Calculations on the reaction Hf(OtBu)4 → Hf(OtBu)3* + OtBu* (Hf(OtBu)4 = tetrakis(tert-butoxo)hafnium) on clean (110)-oriented NiAl surface (0.92 nm² cell) with optB88-vdW//r2SCAN+rVV10 (remark: not checked against measurements) yield a ΔEr for forming the adsorbed products from the non-interacting reactants of -0.87 eV. Calculations on the reaction O-H* + Ni(dmap)2 → O-Ni(dmap)* + Hdmap (Ni(dmap)2 = bis(1-dimethylamino-2-propoxo)nickel) at a full inhibitor layer of (dimethylamino)trimethylsilane (bound by SiMe3(NMe2) + H* → SiC3H9* + C2H7N; 2.8 per nm²), less one molecule per cell, on amorphous SiO₂ with 4.1 OH/nm² (1.45 nm² cell) with optB88-vdW//r2SCAN+rVV10 (remark: not checked against measurements; one patch of a glass that a learned potential made; the slab has a lower form) yield an overall energy change of reaction from isolated reactants to isolated products of 0.56 eV. With rev-vdW-DF2//r2SCAN+rVV10, we obtain for the reaction Mo(C6H6)(C6H6·H)* + H2 → MoH(C6H6)(C6H6·H)* + H* (with that H on an atom that held the fragment) on amorphous Ta2O5 with 4.7 OH per nm², carrying the product of O-H* + Mo(C6H6)2 → O-Mo(C6H6)(C6H6·H)* (1.27 nm² cell) (remark: not checked against measurements; a product has no bond to the surface, and might desorb; one patch of a glass that a learned potential made; other bonds change too; the slab has a lower form) a ΔEr for forming the adsorbed products from the non-interacting reactants of 0.03 eV. With r2SCAN+rVV10, we obtain for the reaction HfCp(OMe)3 → C8H13HfO3* + H* (by C-H scission; HfCp(OMe)3 = (cyclopentadienyl)trimethoxohafnium) at a full inhibitor layer of butanethiol (bound by BuSH → C4H9S* + ½ H2; 6.1 per nm²), less one molecule per cell, on clean W(110) (1.48 nm² cell) (remark: not checked against measurements; the inhibitors move aside, over an unknown barrier; the reference layer relaxed to a lower form) a ΔEr for forming the adsorbed products from the non-interacting reactants of 0.30 eV. Calculations on the reaction MoO2Cl2 → MoO2Cl* + Cl* at a full inhibitor layer of hexanethiol (bound by HexSH → C6H13S* + ½ H2; 5.9 per nm²), less one molecule per cell, on clean Mo(110) (1.54 nm² cell) with rev-vdW-DF2//r2SCAN+rVV10 (remark: not checked against measurements; the inhibitors move aside, over an unknown barrier; the reference layer relaxed to a lower form) yield a ΔEr for forming the adsorbed products from the non-interacting reactants of -2.89 eV. With rev-vdW-DF2//r2SCAN+rVV10, we obtain for the reaction Hf(MeCp)2Me(OMe) → Hf(MeCp)2(OMe)* + Me* (Hf(MeCp)2Me(OMe) = methoxo(methyl)bis(methylcyclopentadienyl)hafnium) on Ru(0001), with a quarter layer of O in hcp hollows (2×2) (1.01 nm² cell) (remark: not checked against measurements) a ΔE_rxn (separated reactants → adsorbed products, surface annealed) of -2.31 eV. Calculations on the reaction [C4H9S]* + MoO2Cl2 → Cl* + [C4H9S]MoO2Cl at a full inhibitor layer of butanethiol (bound by BuSH + OH* → C4H9S* + H2O; 5.8 per nm²) on (0001) facet of hexagonal La₂O₃ bearing 10.0 hydroxyl (OH) groups per square nanometer (1.20 nm² cell) with rev-vdW-DF2//r2SCAN+rVV10 (remark: not checked against measurements; other bonds change too; the slab has a lower form; the surface has many forms, and lower ones may exist) yield an overall energy change of reaction from isolated reactants to isolated products of -0.27 eV. Calculations on the reaction C12H28NSi* → CH3* + C11H25NSi* at a full inhibitor layer of (dimethylamino)dimethyl(octyl)silane (bound by SiMe2(nOct)(NMe2) → SiC12H28N* + ½ H2; 1.1 per nm²) on clean (100)-oriented TiN surface (1.78 nm² cell) with r2SCAN+rVV10 (remark: this method missed its lab check on layers' densities and losses; the products may lie far above their lowest places) yield a reaction energy to the adsorbed products of 1.86 eV. Calculations on the reaction [C6H6N]* + Ru(tmm)(CO)3 → [C6H6N]Ru(tmm)(CO)2* + CO (Ru(tmm)(CO)3 = tricarbonyl(trimethylenemethane)ruthenium) at a full inhibitor layer of aniline (bound by aniline → C6H6N* + H*; 1.7 per nm²) on adsorbate-free amorphous HfO₂ (1.19 nm² cell) with rev-vdW-DF2//r2SCAN+rVV10 (remark: not checked against measurements; one patch of a glass that a learned potential made) yield a ΔEr for forming the adsorbed products from the non-interacting reactants of 1.24 eV and an overall energy change of reaction from isolated reactants to isolated products of 1.14 eV. Calculations on the reaction HfCp(OMe)3 → Hf(C5H5)(OMe)2* + OMe* (HfCp(OMe)3 = (cyclopentadienyl)trimethoxohafnium) on non-crystalline RuO₂ skin on Ru(0001) carrying 3.8 OH groups per nm² (native oxide of ruthenium, modelled) (1.57 nm² cell) with rev-vdW-DF2//r2SCAN+rVV10 (remark: not checked against measurements; its electronic state is in doubt; one patch of a glass that a learned potential made) yield a ΔE_rxn (separated reactants → adsorbed products, surface annealed) of -0.96 eV. Calculations on the reaction Ru(dmpd)2 → C14H21Ru* + H* (by C-H scission; Ru(dmpd)2 = bis(2,4-dimethylpentadienyl)ruthenium) on clean Cu(111) (1.48 nm² cell) with r2SCAN+rVV10 (remark: not checked against measurements) yield a ΔEr for forming the adsorbed products from the non-interacting reactants of -0.69 eV. With optB88-vdW//r2SCAN+rVV10, we obtain for the reaction aniline → NHPh* + H* (by N-H scission, on the surface's metal atoms) on bare cubic TaN(100), distorted (1.54 nm² cell) (remark: not checked against measurements; a structure isn't fully relaxed; its electronic state is in doubt; the ideal slab's distortion is peculiar to this cell) a ΔEr for forming the adsorbed products from the non-interacting reactants of -2.27 eV.